* bilayer of H-MoSTe (S-Mo-Te from the bottom) on WSe2 in AbA BcB stacking, registry given bottom first, anions in caps, strained to a shared lattice constant a: r2SCAN+rVV10 (remark: not checked against measurements) valence band maximum relative to the vacuum above (at Γ) -3.820 eV, share of the valence band maximum on layer 1 from the bottom 61 %, share of the valence band maximum on layer 2 from the bottom 39 %, conduction band minimum relative to the vacuum above (at K) -3.330 eV, share of the conduction band minimum on layer 1 from the bottom 0.00 %, share of the conduction band minimum on layer 2 from the bottom 100 %